Computed values

According to DFT (PBEsol), alpha-cristobalite silicon(IV) oxide (space group P4_32_12) (remark: doubtful) has a thermal expansion coefficient along the c axis at 300 K of 40.74 10⁻⁶/K. In experiments on it, the linear thermal expansion coefficient is 52.7 10⁻⁶/K (low cristobalite, along c, 301 to 491 K).